{"formula": "In-Ga-Zn oxide (amorphous, 1:4:1 metal atomic ratio)", "case": "O atom (neighbours Ga at 1.78 Å (which has 3 O), Ga at 1.85 Å (4 O); H at 2.20 Å; 2.04 Å from the defect) at an O vacancy with one H 3.7 Å away (charge 0; as H on metal; the missing O was bonded to 3 Ga; the metals nearest to the vacant site are Ga at 1.5 Å, Zn at 2.1 Å, Ga at 2.6 Å, Ga at 3.1 Å and In at 4.0 Å)", "xc": "HSE06 on r2SCAN geometries", "remark": "not checked against measurements; a learned potential made the glass; this form is never the stable one in HSE06", "one-third of the trace of the ¹⁷O hyperfine tensor [MHz]": -22.0, "principal value of A(¹⁷O) with the smallest magnitude [MHz]": -4.7, "¹⁷O HFC tensor principal value of intermediate magnitude [MHz]": -5.5, "largest-magnitude principal value of the ¹⁷O hyperfine tensor [MHz]": -55.8}
{"formula": "zirconium(III) nitride", "sg": "Fm-3m", "case": "In diffusion via vacancies, on the N sublattice, in a pair with one N vacancy", "xc": "optB86b-vdW on r2SCAN geometries", "remark": "not checked against measurements; activation energies built on it missed their lab check", "3D migration barrier [eV]": 3.19, "highest saddle-point energy for solute jumps, relative to the most stable solute–vacancy pair [eV]": 2.30}
{"formula": "w-aluminium nitride", "case": "substitutional Ti impurity at the Al site (Ti_Al), charge -1, spin 1, about C3v symmetry, nucleus: Al with 4 N at 1.85 to 1.92 Å, 2.93 Å from the atom with the most spin, mean of 3 alike", "xc": "PBEsol on HSE06 geometries", "remark": "the isotropic part lacks core polarization", "²⁷Al isotropic hyperfine coupling constant [MHz]": 9.97, "²⁷Al anisotropic hyperfine constant b (A∥ = a + 2b) [MHz]": 0.37}
{"formula": "3C-carborundum", "case": "substitutional Mg impurity at the Si site (Mg_Si), 3C polytype, charge +1, spin 3/2, about Td symmetry, nucleus: Si with 4 C at 1.88 Å, 4.61 Å from the atom with the most spin, mean of 12 alike", "xc": "PBEsol on HSE06 geometries", "remark": "the isotropic part lacks core polarization", "isotropic hyperfine interaction with the ²⁹Si nucleus [MHz]": 0.08, "anisotropic ²⁹Si hyperfine constant b (A∥ = a + 2b) [MHz]": -0.42}
{"formula": "5-layer WSe2 with AbA BcB AbA BaB AcA stacking", "case": "stacking sequence read from the bottom up, capital letters denote anions", "xc": "rev-vdW-DF2", "remark": "not checked against measurements; sensitive to the choice of valence shells", "layer-layer binding energy per vdW interface [meV Å⁻²]": 22.63}
{"formula": "α-cristobalite SiO2(101) surface with 4.9 single silanol groups/nm²", "case": "reaction O-Ge(OMe)3* + Te(SiMe3)2 → O-Ge(OMe)2(Te(SiMe3))* + SiMe3(OMe) (ligand swap with a co-reactant; following O-H* + Ge(OMe)4 → O-Ge(OMe)3* + MeOH; the grafted Ge is bonded to one O of the surface), 1.63 nm² supercell", "xc": "RPBE//r2SCAN+rVV10", "remark": "not checked against measurements", "energy change on reactant adsorption (adsorbed minus separated) [eV]": 0.52, "reaction energy with reactants and products at infinite separation [eV]": -0.58, "E(separated products) − E(separated reactants) at the best site found [eV]": -0.60, "pre-desorption reaction energy E_rxn (vs. separated reactants) [eV]": -0.26, "gaseous product desorption energy [eV]": -0.32}
{"formula": "hafnium zirconate", "sg": "Pc", "case": "H–vacancy complex (H_i–V_O), on the O sublattice with 2 Hf and 1 Zr neighbours, average bond length 2.11 Å, total magnetization 0 μB for q = +3 and 1 μB for q = +2", "xc": "DD-r2SCAN", "remark": "one charge is never the lowest (negative U); the pair isn't bound at some charges; such values missed their lab check", "luminescence band width at 0 K for capture of an electron by the defect with charge +3 [eV]": 0.49}
{"formula": "gaseous IO2", "case": "name: iodine dioxide", "xc": "binary-encounter-Bethe (BEB) theory on G0W0 levels//ωB97X-D3(BJ)", "remark": "not checked against measurements", "electron collisional ionisation rate coefficient in a Maxwellian plasma with kT_e = 2 eV [m³/s]": 1.4e-16, "electron collisional ionisation rate coefficient in a Maxwellian plasma with kT_e = 3 eV [m³/s]": 1.3e-15, "electron collisional ionisation rate coefficient in a Maxwellian plasma with kT_e = 5 eV [m³/s]": 9.1e-15, "electron collisional ionisation rate coefficient in a Maxwellian plasma with kT_e = 10 eV [m³/s]": 5e-14}
{"formula": "amorphous Ga-Zn-O with Ga:Zn = 1:5", "case": "O atom (bonded to 4 Zn at 1.84 to 2.09 Å), quenched sample no. 5, free of defects", "xc": "r2SCAN with semicore states", "remark": "such values missed their lab check; a learned potential made the glass", "oxygen-17 quadrupolar coupling C_Q [MHz]": 0.93}
{"formula": "In-Ga-Zn oxide (amorphous, 5:1:6 metal atomic ratio)", "case": "O atom (neighbours In at 2.08 Å (which has 5 O), In at 2.21 Å (5 O), Zn at 2.22 Å (6 O), In at 2.40 Å (5 O)), sample 7, generated by quenching, no defect introduced, smeared by 1 eV, energy axis anchored to the peak position measured for ZnO", "xc": "r2SCAN with a full core hole", "remark": "such values missed their lab check; a learned potential made the glass", "onset energy of the oxygen K-edge NEXAFS spectrum at the 0.25 Mb level [eV]": 531.16, "E_centroid (O K-edge XAS, 528–548 eV) [eV]": 537.92, "position of the 1st of 3 absorption peaks at the O K edge [eV]": 532.7, "absorption peak position E_peak at the O K edge (peak 2 of 3) [eV]": 534.9, "energy of the 3rd of 3 absorption maxima at the oxygen K edge [eV]": 537.5}
{"formula": "bulk CdTe (F-43m) in which 1.56% of the cadmium sites are occupied by aluminum (impurity density 2.3×10²⁰ cm⁻³)", "case": "non-SOC calculation, ordered array of charge-neutral dopants, undoped r2SCAN+rVV10 cell parameters", "xc": "r2SCAN", "remark": "not checked against measurements", "EF − EC (rigid-band approximation, undoped host at the same electron concentration) [eV]": 0.777, "D(EF) for rigid bands of the pure host at matched electron density [per eV per cm³]": 7.1e+20}
{"formula": "In-Ga-Zn oxide (amorphous, 2:3:1 metal atomic ratio)", "case": "In atom (with a share of the trapped electrons; neighbours O at 2.10, 2.13 and 2.16 Å; nearest metal Ga at 2.65 Å; 1.34 Å from the defect) at an O vacancy (charge 0; the missing O was bonded to 1 In and 2 Ga; nearest metals In at 1.3 Å, Ga at 1.8 Å, Ga at 2.4 Å, In at 3.3 Å and Zn at 3.5 Å)", "xc": "r2SCAN", "remark": "not checked against measurements; a learned potential made the glass; with the core hole its sign may differ", "initial-state In 1s core-level binding energy shift relative to the In average in the defect-free film [eV]": 0.39, "In 1s binding energy shift in the initial-state approximation, relative to the same atom without the defect [eV]": 0.38}